Simulation summary

K2TlInBr4 in P2/m | HISS+SOC | calculated band gap: 3.70 eV